Computed values

* SiS2 (P21/c), Bi substituting for Si, 1 in 12: r2SCAN0 theoretical maximum gap around the Fermi energy 2.350 eV, theoretical energy of the lowest unoccupied state relative to the highest occupied state 1.943 eV, total magnetization of the cell 1 Bohr magnetons, largest on-site spin moment 0.246 Bohr magnetons
* CdSe, slab model of the (101̄0) surface, t ≈ 11 Å, outermost Se atoms replaced with Te: LDA IP 5.23 eV